Simulation summary

Within r2SCAN meta-GGA, Ge-site Bi in ordered Ge0.5Si0.5O2 [C2, no. 5] (1/6 substitution) is found to have a net spin magnetization integrated over the cell of 1 μB and a highest spin moment of any atom of 0.251 μB.
Ga-site Cd in GaSb (gallium antimonide) (Cd doping level: 12.5%) was studied in r2SCAN meta-GGA (remark: doubtful), where its net spin magnetization integrated over the cell equals 0.407 μB and its highest spin moment of any atom equals 0.038 μB.
Within r2SCAN meta-GGA, Zr substituting for Ti in TiWCN [P3m1] (25% Zr) (remark: doubtful) is found to have a net spin magnetization integrated over the cell of 3.833 μB.
N-site C (site 2 of 6) in indium aluminum nitride (InAl2N3) [Cm, no. 8] (1/18 substitution) was studied in GGA-PBEsol, where its net spin magnetization integrated over the cell equals 1 μB and its highest spin moment of any atom equals 0.286 μB.